Computed values

We ran r2SCAN meta-GGA on K2Ba5Nb8O26 in Cm and found that its magnetic moment per atom is 0.00 μ_B/atom.
We ran r2SCAN meta-GGA on Cd1 Sn1 Te2 in R-3m and found that its ΔH$_{f}$ is -0.33 eV/atom.
We ran r2SCAN meta-GGA on Cu1 Fe2 Hf1 In1 Sb2 Ta2 in Imm2 and found that its compression modulus is 157 GPa.
Experiment gives SiC (phase not stated) a shear modulus of 168 GPa (298 K) and a Young's modulus of 400 GPa (fibre). We ran r2SCAN meta-GGA on SiC (carborundum) in Pbca and found that its modulus of rigidity is 182 GPa and its Young modulus is 428 GPa.